First-principles data

InGaO3 [C2/m, #12]; PBE (remark: doubtful: it includes the strain energy of another functional's geometry); ΔH_f: -1.55 eV/atom
CdGa2O4 [I-4, #82]; AM05; bulk elastic modulus: 69 GPa
NiAg [R-3m, #166]; SevenNet-l3i5 (machine-learned potential); mean atomic volume: 14.7 Å³ per atom
InGaSSe [R3m], +3% uniaxial strain along [11-20]; r2SCAN+D3(BJ); directionally averaged hole effective mass (harmonic mean): 0.296 m₀; elastic strain energy: 5.312 meV atom⁻¹; uniaxial stress (+ tensile, − compressive): 2.218 GPa
ordered InSe0.75S0.25, free-standing 2D crystal, +1% biaxial strain in its plane; HSE06@PBE; calculated direct band gap: 2.008 eV
Pd3P2S8 [P-3m1, #164], -0.5% biaxial strain in the (0001) plane; PBE+D3(BJ); (0001) out-of-plane strain: 0.376 %
γ-TiAl [P4/mmm, #123]; PBEsol; lowest optical phonon frequency at Γ (imaginary shown as negative): 271.7 cm-1
cristobalite-type BAsO4 [I-4], -1.5% biaxial strain in the (110) plane; PBEsol; ε(0): 5.8